First-principles data

Crystal & Space group & Theory & Energy of mixing from Bi2AsS2 and Bi2AsSe2 in the C2/m structure [meV/atom] \\
\hline
Bi$_2$AsSeS & C2/m & PBEsol0 & -0.065 \\